Simulation summary

With MACE-MPA-0 (machine-learned potential), we obtain for ReO3-type AlF3 ((111)-plane biaxial strain: -0.75%) an E(ε) − E(0) of 0.916 meV per atom and a mean biaxial stress (tension positive) of -1.628 GPa.